Calculated properties

α-quartz SiO2 (P3221), C on Si's site next to interstitial H, charge 0, spin 1/2, about C1 symmetry, nucleus: O with 1 C at 1.37 Å and 1 Si at 1.65 Å, 1.37 Å from the atom with the most spin by HSE06 hybrid DFT (remark: this charge is never the stable one) -> isotropic ¹⁷O hyperfine coupling a -10.4 MHz, axial ¹⁷O hyperfine coupling b (A∥ = a + 2b) -16.7 MHz, quadrupole coupling eQVzz/h of ¹⁷O -9.18 MHz, field-gradient asymmetry η 0.46, net spin on the atom (in its Voronoi cell) 0.086 electrons, net s spin on the atom (in its PAW sphere) 0.001 electrons
monoclinic hafnium oxide, O self-interstitial, charge +1, spin 1/2, about C1 symmetry, nucleus: O with 3 Hf at 2.07 to 2.13 Å and 1 O at 2.20 Å, 2.2 Å from the atom with the most spin by HSE06 hybrid DFT -> isotropic ¹⁷O hyperfine coupling a -34.7 MHz, axial ¹⁷O hyperfine coupling b (A∥ = a + 2b) -34.0 MHz, quadrupole coupling eQVzz/h of ¹⁷O -2.16 MHz, field-gradient asymmetry η 0.48, net spin on the atom (in its Voronoi cell) 0.200 electrons, net s spin on the atom (in its PAW sphere) 0.006 electrons
β-Ga2O3 (C2/m), interstitial O, charge -1, spin 1/2, about Ci symmetry, nucleus: O with 3 Ga at 1.87 to 1.93 Å and 1 O at 2.13 Å, 2.13 Å from the atom with the most spin, mean of 2 alike by PBEsol on HSE06 geometries (remark: this charge is never the stable one) -> isotropic ¹⁷O hyperfine coupling a -42.2 MHz, axial ¹⁷O hyperfine coupling b (A∥ = a + 2b) -33.4 MHz, quadrupole coupling eQVzz/h of ¹⁷O 2.59 MHz, net spin on the atom (in its Voronoi cell) 0.196 electrons
bixbyite indium oxide (Ia-3), Zn-for-In substitution, charge +1, spin 1, on the In site with 6 O at a mean 2.19 Å, about C2 symmetry, nucleus: O with 3 In at 2.16 to 2.27 Å, with the most spin, mean of 2 alike by r²SCAN on HSE06 geometries (remark: a lower, rearranged state exists; in a test radical the isotropic part was over 25% off the all-electron value) -> isotropic ¹⁷O hyperfine coupling a -41.7 MHz, axial ¹⁷O hyperfine coupling b (A∥ = a + 2b) -51.6 MHz
α-alumina (R-3c), As-for-Al substitution, charge -1, spin 1/2, about C3 symmetry, nucleus: O with 3 Al at 1.82 to 1.92 Å and 1 As at 1.98 Å, 1.98 Å from the atom with the most spin, mean of 3 alike by DD-PBE0 on HSE06 geometries -> isotropic ¹⁷O hyperfine coupling a 3.85 MHz, axial ¹⁷O hyperfine coupling b (A∥ = a + 2b) -4.97 MHz, quadrupole coupling eQVzz/h of ¹⁷O 1.71 MHz, net spin on the atom (in its Voronoi cell) 0.029 electrons
ordered Hf0.5Zr0.5O2 (Pc), O self-interstitial adjacent to an O self-interstitial, polar orthorhombic phase, Hf and Zr in alternate (001) planes, charge +1, spin 1/2, about C1 symmetry, nucleus: O with 1 O at 1.43 Å, 2 Hf at 2.08 to 2.15 Å and 1 Zr at 2.74 Å, part of the defect, 3.2 Å from the atom with the most spin by r²SCAN on HSE06 geometries (remark: this charge is never the stable one; in a test radical the isotropic part was over 25% off the all-electron value) -> isotropic ¹⁷O hyperfine coupling a -7.59 MHz, axial ¹⁷O hyperfine coupling b (A∥ = a + 2b) -10.1 MHz
rutile germanium dioxide (P4_2/mnm), missing O atom, charge +1, spin 1/2, about C2v symmetry, nucleus: O with 3 Ge at 1.85 to 1.95 Å, 3.35 Å from the atom with the most spin, mean of 4 alike by r²SCAN on HSE06 geometries (remark: this charge is never the stable one; in a test radical the isotropic part was over 25% off the all-electron value) -> isotropic ¹⁷O hyperfine coupling a -13.7 MHz, axial ¹⁷O hyperfine coupling b (A∥ = a + 2b) -2.57 MHz
rutile tin dioxide (P4_2/mnm), N-for-O substitution, charge +3, spin 1, about C1 symmetry, nucleus: O with 1 N at 1.27 Å and 2 Sn at 2.30 to 2.31 Å, 1.27 Å from the atom with the most spin by r²SCAN on HSE06 geometries (remark: this charge is never the stable one; in a test radical the isotropic part was over 25% off the all-electron value) -> isotropic ¹⁷O hyperfine coupling a -30.8 MHz, axial ¹⁷O hyperfine coupling b (A∥ = a + 2b) 19.7 MHz
monoclinic zirconia (P2_1/c), missing O atom, charge +1, spin 1/2, on the O site with 3 Zr at a mean 2.09 Å, about C1 symmetry, nucleus: O with 3 Zr at 2.04 to 2.19 Å, 3.78 Å from the atom with the most spin by DD-PBE0 on HSE06 geometries -> isotropic ¹⁷O hyperfine coupling a -5.49 MHz, axial ¹⁷O hyperfine coupling b (A∥ = a + 2b) -1.35 MHz, quadrupole coupling eQVzz/h of ¹⁷O 0.95 MHz, net spin on the atom (in its Voronoi cell) 0.033 electrons
Si2N2O (Cmc21), O on N's site next to a vacancy of N, charge +1, spin 1/2, about C1 symmetry, nucleus: O with 2 Si at 1.61 to 1.64 Å, 1.61 Å from the atom with the most spin by HSE06 hybrid DFT (remark: this charge is never the stable one) -> isotropic ¹⁷O hyperfine coupling a -38.0 MHz, axial ¹⁷O hyperfine coupling b (A∥ = a + 2b) -11.5 MHz, quadrupole coupling eQVzz/h of ¹⁷O -4.93 MHz, field-gradient asymmetry η 0.28, net spin on the atom (in its Voronoi cell) 0.069 electrons, net s spin on the atom (in its PAW sphere) 0.005 electrons
IGZO (P2/m), O self-interstitial adjacent to antisite Ga on the Zn sublattice, Ga and Zn ordered in rows, charge 0, spin 1/2, about C1 symmetry, nucleus: O with 2 Ga at 1.82 to 1.88 Å and 1 Zn at 2.05 Å, 2.42 Å from the atom with the most spin by PBEsol on HSE06 geometries (remark: this charge is never the stable one) -> isotropic ¹⁷O hyperfine coupling a -24.6 MHz, axial ¹⁷O hyperfine coupling b (A∥ = a + 2b) -6.92 MHz, quadrupole coupling eQVzz/h of ¹⁷O 4.01 MHz, net spin on the atom (in its Voronoi cell) 0.042 electrons
4H-SiC (P63mc), O on C's site next to a vacancy of Si, 4H polytype, charge 0, spin 1, on the hexagonal site of C and the quasi-cubic site of Si, about Cs symmetry, nucleus: O with 3 Si at 1.83 Å, part of the defect, 3.49 Å from the atom with the most spin by DD-PBE0 on HSE06 geometries -> isotropic ¹⁷O hyperfine coupling a 0.83 MHz, axial ¹⁷O hyperfine coupling b (A∥ = a + 2b) 0.14 MHz, quadrupole coupling eQVzz/h of ¹⁷O 6.85 MHz, net spin on the atom (in its Voronoi cell) 0.003 electrons